With r²SCAN+D3(BJ), we obtain for an As dopant on a Se site (As(Se)) (site 5 of 5) in In3Ga5Se5S3 (P3m1, trigonal) (1 in 15) a substitution energy of 2.07 eV. Calculations on a Co dopant on a Si site (Co(Si)) in HfWSi (Pnma, orthorhombic) (1 in 8) with r²SCAN yield a substitution energy of 2.05 eV. Calculations on a Te dopant on a Se site (Te(Se)) in beta-InSe (1 in 16) with MACE-MPA-0+D3(BJ) (machine-learned potential) yield a substitution energy of 0.55 eV. Calculations on a Ga dopant on a Sn site (Ga(Sn)) (next to 2 Ag, 1 Au and 3 Pd) in Pd3Au2AgSn6 (C2/m, monoclinic) (1 in 18) with HSE yield a substitution energy of 0.02 eV.